DFT results

crystal; symmetry; case; method; remark; enthalpy of formation [eV per atom]
hexagonal sodium niobium selenide NaNbSe2; P-6m2, no. 187; -; RPA@r²SCAN; -; -1.2
tetragonal Cr2NiIr5 intermetallic; I4/mmm, no. 139; -; PET-OMat-S (machine-learned potential); -; -0.2
Li2CaAsP; Cm; -; GGA-PBEsol; doubtful: it relaxed to a cell whose proportions differ from the given one's by over 8%; -0.8
BaAl2ZrO6; P21/c; -; GGA-PBEsol; -; -3.1
cubic Cu7Pb intermetallic; Fm-3m, no. 225; -; HSE; doubtful: it includes the strain energy of another functional's geometry; 0.1
CrHfPt6; P4/mmm; -; LDA; -; -0.6
rhombohedral Ge5Te6; R-3m, no. 166; -; MS-B86bl; doubtful: it includes the strain energy of another functional's geometry; -0.1
trigonal Mg6Ag2Ga intermetallic; P-3m1, no. 164; -; r²SCAN; -; -0.1
Zr2CoZn; P4/mmm; -; rMS-RPBEl; "not the ground state; doubtful"; -0.3
trigonal magnesium beryllium cadmium telluride MgBeCd2Te4; P3m1, no. 156; -; AM05; -; -0.4
tetragonal vanadium tungsten germanide VW4Ge3; I4/mcm, no. 140; -; PET-OMAD-S (machine-learned potential); -; 0.0
monoclinic InSbS2; C2/m, no. 12; -; vdW-DF3-opt1; doubtful: it includes the strain energy of another functional's geometry; -0.5
stannite-type InMn2CuSe4; I-42m, no. 121; -; GGA-PBEsol; -; -0.4
ordered Sn0.5Ge0.5Sb2Se4; -; two-dimensional structure; MACE-MPA-0 (machine-learned potential); -; -0.3
LaSnAgN; Cmcm; -; GGA-PBEsol; -; -0.3
rhombohedral gold aluminum oxide AuAlO2; R3m, no. 160; -; vdW-DF2; -; -1.7